When a Ga atom (bonded to 4 O; 3.74 Å from the defect) at an O vacancy holding two H (charge 0; as two H on metals; the missing O was bonded to 3 In and 1 Zn; nearest metals Zn at 1.9 Å, In at 2.2 Å, In at 2.2 Å, In at 2.3 Å and Ga at 3.1 Å) in amorphous InGaZnO4 (cooled at 3 K/ps) is calculated with LAK on r²SCAN geometries (remark: such values missed their lab check; a learned potential made the glass), the C_Q (e²qQ/h) of ⁷¹Ga is 14.4 MHz.